r²SCAN+rVV10 gives Sr2NiGa (R3m) a V/N of 31 A^3/atom.
DFT (r2SCAN) predicts that the Sc-Pd-Al compound Sc2Pd5Al (Pbam) has a Sc 3d projected DOS at the Fermi level (states/eV per Sc atom) of 0.60, a Pd 4d projected DOS at the Fermi level (states/eV per Pd atom) of 0.33 and an Al 3p projected DOS at the Fermi level (states/eV per Al atom) of 0.66.